compound	symmetry	case	method	remark	result
Cu2ZnSnSe2S2	Cmm2	-	WC	-	density of electronic states g(E) within roughly 0.4 eV on either side of the Fermi level 0.205 states/eV per atom; highest phonon frequency at q = 0 for the cell used in the calculation 312.9 cm-1; mixing enthalpy with respect to P-42m Cu2ZnSnS4 and P-42m Cu2ZnSnSe4 5.184 meV/atom
Al2In2N2PAs	Pmm2	-	DFT-r2SCAN	-	density of electronic states g(E) within roughly 0.4 eV on either side of the Fermi level 0.126 states/eV per atom; highest phonon frequency at q = 0 for the cell used in the calculation 566.9 cm-1; mixing enthalpy with respect to Pmm2 In4N2PAs and Pmm2 Al4N2PAs 15.97 meV/atom
rutile WO2	-	-	DFT-HSE06	-	density of electronic states g(E) within roughly 0.4 eV on either side of the Fermi level 0.181 states/eV per atom
VZn2Ga	C2/m	-	DFT-PBEsol	-	density of electronic states g(E) within roughly 0.4 eV on either side of the Fermi level 0.414 states/eV per atom
Zn2InHgAl2	P4mm	-	DFT-HSE06	doubtful	density of electronic states g(E) within roughly 0.4 eV on either side of the Fermi level 0.280 states/eV per atom
SrLaCu4Si4	Cmmm	-	TPSS	-	density of electronic states g(E) within roughly 0.4 eV on either side of the Fermi level 0.324 states/eV per atom
AuSn	I4/mmm	-	HSEsol	-	density of electronic states g(E) within roughly 0.4 eV on either side of the Fermi level 0.415 states/eV per atom
Sr4Sc4In3Ga	I4mm	under uniaxial strain of +1% in the [110] direction	DFT-r2SCAN	-	density of electronic states g(E) within roughly 0.4 eV on either side of the Fermi level 0.593 states/eV per atom; ΔE vs. the undeformed cell 0.588 meV/atom; stress along the uniaxial loading direction (positive for tension) 0.628 GPa